Simulation summary

LiO₃Ru [R3c, no. 161] (bands: r2scan) was studied in constrained RPA (on r²SCAN's bands without spin), where its repulsion U in the frontier d bands by constrained RPA equals 2.0 eV, its Hund's coupling J in the frontier d bands by constrained RPA equals 0.23 eV, its ratio U/W of the frontier d bands by constrained RPA equals 0.75 and its ratio of the cost of moving an electron between two ions to its orbitals' spread by hopping equals 0.90. Sr2FeO3Br [P4/nmm] (bands: r2scan) was studied in constrained RPA (on r²SCAN's bands without spin), where its repulsion U in the frontier d bands by constrained RPA equals 4.0 eV, its Hund's coupling J in the frontier d bands by constrained RPA equals 0.42 eV, its ratio U/W of the frontier d bands by constrained RPA equals 0.82 and its ratio of the cost of moving an electron between two ions to its orbitals' spread by hopping equals 5.35. CrO₅V [P4/n, no. 85] (bands: r2scan) was studied in constrained RPA (on r²SCAN's bands without spin), where its repulsion U in the frontier d bands by constrained RPA equals 2.4 eV, its ratio U/W of the frontier d bands by constrained RPA equals 2.29 and its ratio of the cost of moving an electron between two ions to its orbitals' spread by hopping equals 2.49. Within constrained RPA (on PBEsol's bands without spin), rutile vanadium dioxide [P4₂/mnm, no. 136] is found to have a repulsion U in the frontier d bands by constrained RPA of 3.2 eV, a Hund's coupling J in the frontier d bands by constrained RPA of 0.42 eV, a ratio U/W of the frontier d bands by constrained RPA of 0.54 and a ratio of the cost of moving an electron between two ions to its orbitals' spread by hopping of 1.49. MnSbF8 [C2] (bands: r2scan) was studied in constrained RPA (on r²SCAN's bands without spin), where its repulsion U in the frontier d bands by constrained RPA equals 6.5 eV, its Hund's coupling J in the frontier d bands by constrained RPA equals 0.47 eV and its ratio U/W of the frontier d bands by constrained RPA equals 3.23. Within constrained RPA (on r²SCAN's bands without spin), F₅NaO₂V₂ [I4/mmm, no. 139] (bands: r2scan) is found to have a repulsion U in the frontier d bands by constrained RPA of 6.3 eV, a ratio U/W of the frontier d bands by constrained RPA of 5.47 and a ratio of the cost of moving an electron between two ions to its orbitals' spread by hopping of 5.69. Cu2ZnO4 [Fd-3m] (bands: r2scan) was studied in constrained RPA (on r²SCAN's bands without spin), where its repulsion U in the frontier d bands by constrained RPA equals 2.5 eV, its Hund's coupling J in the frontier d bands by constrained RPA equals 0.35 eV, its ratio U/W of the frontier d bands by constrained RPA equals 1.56 and its ratio of the cost of moving an electron between two ions to its orbitals' spread by hopping equals 2.10. Sr2CoWO6 [I4/m] (bands: r2scan) was studied in constrained RPA (on r²SCAN's bands without spin), where its repulsion U in the frontier d bands by constrained RPA equals 3.7 eV, its Hund's coupling J in the frontier d bands by constrained RPA equals 0.52 eV, its ratio U/W of the frontier d bands by constrained RPA equals 1.22 and its ratio of the cost of moving an electron between two ions to its orbitals' spread by hopping equals 2.02. Within constrained RPA (on r²SCAN's bands without spin), TiIBr2 [Cmcm] (bands: r2scan) is found to have a repulsion U in the frontier d bands by constrained RPA of 2.8 eV, a Hund's coupling J in the frontier d bands by constrained RPA of 0.36 eV, a ratio U/W of the frontier d bands by constrained RPA of 2.56 and a ratio of the cost of moving an electron between two ions to its orbitals' spread by hopping of 1.96. Within constrained RPA (on r²SCAN's bands without spin), CsI₃Ti [P6₃/mmc, no. 194] (bands: r2scan) is found to have a repulsion U in the frontier d bands by constrained RPA of 3.5 eV, a Hund's coupling J in the frontier d bands by constrained RPA of 0.34 eV, a ratio U/W of the frontier d bands by constrained RPA of 1.14 and a ratio of the cost of moving an electron between two ions to its orbitals' spread by hopping of 4.00. Within constrained RPA (on PBEsol's bands without spin), KCuGaF6 [P-421m] is found to have a repulsion U in the frontier d bands by constrained RPA of 8.0 eV, a Hund's coupling J in the frontier d bands by constrained RPA of 0.60 eV, a ratio U/W of the frontier d bands by constrained RPA of 2.43 and a ratio of the cost of moving an electron between two ions to its orbitals' spread by hopping of 3.25. Li2CoBr2Cl2 [Cmmm] (bands: pbesol) was studied in constrained RPA (on PBEsol's bands without spin), where its repulsion U in the frontier d bands by constrained RPA equals 4.2 eV, its Hund's coupling J in the frontier d bands by constrained RPA equals 0.51 eV, its ratio U/W of the frontier d bands by constrained RPA equals 2.64 and its ratio of the cost of moving an electron between two ions to its orbitals' spread by hopping equals 7.72. rutile-type iron(II) fluoride (bands: r2scan) was studied in constrained RPA (on r²SCAN's bands without spin), where its repulsion U in the frontier d bands by constrained RPA equals 8.2 eV, its Hund's coupling J in the frontier d bands by constrained RPA equals 0.64 eV and its ratio U/W of the frontier d bands by constrained RPA equals 2.46. F₆NaNiRb₂ [I4/mmm, no. 139] (bands: r2scan) was studied in constrained RPA (on r²SCAN's bands without spin), where its repulsion U in the frontier d bands by constrained RPA equals 6.4 eV, its Hund's coupling J in the frontier d bands by constrained RPA equals 0.48 eV, its ratio U/W of the frontier d bands by constrained RPA equals 2.63 and its ratio of the cost of moving an electron between two ions to its orbitals' spread by hopping equals 18.75. Within constrained RPA (on r²SCAN's bands without spin), BrCo₂Na₅S₄ [I4mm, no. 107] (bands: r2scan) is found to have a repulsion U in the frontier d bands by constrained RPA of 4.1 eV, a Hund's coupling J in the frontier d bands by constrained RPA of 0.43 eV, a ratio U/W of the frontier d bands by constrained RPA of 1.75 and a ratio of the cost of moving an electron between two ions to its orbitals' spread by hopping of 2.00. ScCrF5 [C2/c] (bands: r2scan) was studied in constrained RPA (on r²SCAN's bands without spin), where its repulsion U in the frontier d bands by constrained RPA equals 6.7 eV, its Hund's coupling J in the frontier d bands by constrained RPA equals 0.51 eV and its ratio U/W of the frontier d bands by constrained RPA equals 3.90. Co₂O₅S [I4₁/amd, no. 141] (bands: r2scan) was studied in constrained RPA (on r²SCAN's bands without spin), where its repulsion U in the frontier d bands by constrained RPA equals 6.4 eV, its Hund's coupling J in the frontier d bands by constrained RPA equals 0.62 eV, its ratio U/W of the frontier d bands by constrained RPA equals 1.79 and its ratio of the cost of moving an electron between two ions to its orbitals' spread by hopping equals 4.64. Cu(OH)F [P21/c] was studied in constrained RPA (on PBEsol's bands without spin), where its repulsion U in the frontier d bands by constrained RPA equals 2.9 eV, its ratio U/W of the frontier d bands by constrained RPA equals 2.96 and its ratio of the cost of moving an electron between two ions to its orbitals' spread by hopping equals 2.80. Within constrained RPA (on r²SCAN's bands without spin), Br₉Tl₃V₂ [P3̄m1, no. 164] (bands: r2scan) is found to have a repulsion U in the frontier d bands by constrained RPA of 3.3 eV, a Hund's coupling J in the frontier d bands by constrained RPA of 0.41 eV, a ratio U/W of the frontier d bands by constrained RPA of 5.54 and a ratio of the cost of moving an electron between two ions to its orbitals' spread by hopping of 3.57. Cl₃MgSeTi [P3m1, no. 156] (bands: r2scan) was studied in constrained RPA (on r²SCAN's bands without spin), where its repulsion U in the frontier d bands by constrained RPA equals 2.9 eV, its Hund's coupling J in the frontier d bands by constrained RPA equals 0.34 eV, its ratio U/W of the frontier d bands by constrained RPA equals 2.08 and its ratio of the cost of moving an electron between two ions to its orbitals' spread by hopping equals 1.26. Within constrained RPA (on PBEsol's bands without spin), VOF₂ (vanadium oxydifluoride) [Cc, no. 9] is found to have a repulsion U in the frontier d bands by constrained RPA of 5.2 eV, a Hund's coupling J in the frontier d bands by constrained RPA of 0.44 eV, a ratio U/W of the frontier d bands by constrained RPA of 1.02 and a ratio of the cost of moving an electron between two ions to its orbitals' spread by hopping of 3.62. CsFeO2 [I-42d] was studied in constrained RPA (on PBEsol's bands without spin), where its repulsion U in the frontier d bands by constrained RPA equals 4.9 eV, its Hund's coupling J in the frontier d bands by constrained RPA equals 0.45 eV, its ratio U/W of the frontier d bands by constrained RPA equals 1.54 and its ratio of the cost of moving an electron between two ions to its orbitals' spread by hopping equals 2.43.